a-Si₃N₄ surface model with 4.3 NH₂ sites and 4.3 NH sites per nm², etch step (*N)3Si(NH2) + HF(g) + NH3(g) → (*N)2SiF(NH2) + *NH + NH3(g) (HF breaking the Si-N back bond, with NH3 as the proton's relay), surface Si with pre-reaction bonds to N of 1.73, 1.73, 1.79 and 1.79 Å, of which the 1.79 Å one breaks, lateral cell area 1.16 nm² | rev-vdW-DF2//r2SCAN+rVV10 (remark: not checked against measurements; a better way to the gas may need less; its edge-sharing tetrahedra may be unusually reactive; one patch of a glass that a learned potential made; one site of one small amorphous model; other bonds change too; the product has a lower form; the surface is metastable, as it has a lower form) | desorption energy E_des of the volatile product 0.30 eV
dried amorphous SiO2, with strained, exposed Si and 1.4 free OH per nm², reaction O-H* + Si2Cl6 → O-Si(SiCl3)Cl2* + HCl (first ligand exchange; SiCl3 = trichlorosilyl), cell area 1.45 nm² | HSE06-D3(BJ)//r2SCAN+rVV10 (remark: not checked against measurements; includes a rearrangement after desorption; one patch of a glass that a learned potential made) | desorption energy of the gaseous byproduct -0.28 eV